Computed values

We ran PBEsol on r²SCAN+rVV10 geometries on perovskite SrZrO3 with 1 Cd for Sr in 8 formula units (stress-free, space group Pm, pseudocubic axes a ≤ b ≤ c) (remark: not checked against measurements) and found that its mean Born effective charge of Sr along a is 2.47 e, its mean Born effective charge of Sr along b is 2.54 e, its mean Born effective charge of Sr along c is 2.50 e, its mean Born effective charge of Cd along a is 2.29 e, its mean Born effective charge of Cd along b is 2.75 e and its mean Born effective charge of Cd along c is 2.41 e.